Calculated properties

NH2/NH-terminated a-Si3N4 (4.3 NH2 nm⁻², 4.3 NH nm⁻²), surface N atom (bonded to 2 H and Si, and to Cl of the adsorbate; donating an H bond to N; 0.8 Å below the adsorbate-free surface's top heavy atom) beside intact adsorbed ClF3, coverage 0.86 per nm² by r2SCAN on r2SCAN+rVV10 geometries (remark: one small patch, and a learned potential made the glass; the surface is metastable, as it has a lower form; at best metastable, as a reacted form is lower) => Bader charge of N (ground state) -1.36 e, Bader charge of N (with the core hole, counting its charge) -1.33 e